Crystal & System & Functional & Remark & Work function of the uncoated surface [eV] \\
\hline
bare W(110) & ordered monolayer of the thiol C6H5F9S (R-SH → RS* + ½ H2, R = 1H,1H,2H,2H-perfluorohexyl), 2.83 molecules per nm², 1 per cell & optB88-vdW on rev-vdW-DF2 geometries & not checked against measurements; noisy by about 0.05 eV & 5.08 \\
bare Mo(110) surface & ordered monolayer of the carboxylic acid C12H24O3 (R-COOH → RCOO* + ½ H2, R = 11-hydroxyundecyl), packing density 3.58 molecules/nm², 1 per supercell & BEEF-vdW on rev-vdW-DF2 geometries & not checked against measurements & 4.79 \\
bare Au(111) & ordered monolayer of the thiol C18H38S (R-SH → RS* + ½ H2, R = octadecyl), 5.49 molecules per nm², 2 per cell & BEEF-vdW on rev-vdW-DF2 geometries & not checked against measurements; without the herringbone reconstruction & 5.37 \\
bare Cu(100) surface & ordered monolayer of the thiol C6H6S (R-SH → RS* + ½ H2, R = phenyl), packing density 4.51 molecules/nm², 2 per supercell & optB88-vdW on rev-vdW-DF2 geometries & not checked against measurements; noisy by about 0.05 eV & 4.83 \\
bare Ru(0001) & ordered monolayer of the phosphonic acid C6H7O3P (R-PO(OH)2 → RPO3* + H2, R = phenyl), 3.97 molecules per nm², 2 per cell & optB88-vdW on rev-vdW-DF2 geometries & not checked against measurements; noisy by about 0.05 eV & 5.32 \\